Calculated properties

Crystal  Symmetry  Case  measured  Theory  Result
tetragonal P₆Rh₇Sr₂  P4̄2₁m  -  -  r2SCAN  total magnetic moment per atom 0.00 Bohr magnetons per atom
monoclinic bismuth oxide  -  -  band gap = 2.8 eV (α, monoclinic)  an optimally tuned hybrid with spin-orbit coupling  calculated electronic band gap 3.16 eV
Ti4Ir3  P-1  (01-2) surface  -  r2SCAN  surface energy per unit area 2.08 J/m^2
tetragonal Li₃MnO₃  P4₂/mnm  -  -  HSE06  calculated minimum vertical gap between the valence and conduction bands 4.03 eV